[harmonic transition-state theory on optB88-vdW//rev-vdW-DF2] surface reaction NH3_ads → NH2_ads + H_ads on Mo(110) with 1.1 × 10¹⁴ cm⁻² of preadsorbed C6H6, A = 1.75 nm² (remark: the same calculation in rev-vdW-DF2 missed its lab check on clean surfaces' barriers): log10(k1/s⁻¹), forward step, T = 200 °C = 5.2, log10(k1/s⁻¹), forward step, T = 300 °C = 6.4, log10(k1/s⁻¹), forward step, T = 400 °C = 7.3, base-10 logarithm of the per-site reverse rate constant in s⁻¹ at 300 °C and unit coverages = -1.4
[harmonic transition-state theory on optB88-vdW//rev-vdW-DF2] the reaction Ru(EtCp)(dmpd)* + O* → Ru(dmpd)* + cyclo[C(CH2CH3)(O)CHCHCHCH]* on Ru(0001) precovered with 7.5 O per nm², 1.59 nm² cell, dmpd: 2,4-dimethylpentadienyl (remark: the same calculation in rev-vdW-DF2 missed its lab check on clean surfaces' barriers; the path may rise further; only an estimate, as no saddle converged; may be too fast, as any rise to the separated fragments isn't counted): log10(kf/s⁻¹) at 200 °C, per site at unit coverages = -11.9, log10(kf/s⁻¹) at 300 °C, per site at unit coverages = -7.4, log10(kf/s⁻¹) at 400 °C, per site at unit coverages = -4.3
[harmonic transition-state theory on r²SCAN+rVV10//rev-vdW-DF2] the reaction O2* → 2 O* on Rh(111) precovered with 3.0 CH2CHCH2 per nm², 1.01 nm² cell (remark: the same calculation in rev-vdW-DF2 missed its lab check on clean surfaces' barriers; the slab's lower magnetic state isn't used): log10(k1/s⁻¹), forward step, T = 200 °C = 11.9, log10(k1/s⁻¹), forward step, T = 300 °C = 12.1, log10(k1/s⁻¹), forward step, T = 400 °C = 12.3, base-10 logarithm of the per-site reverse rate constant in s⁻¹ at 300 °C and unit coverages = -11.6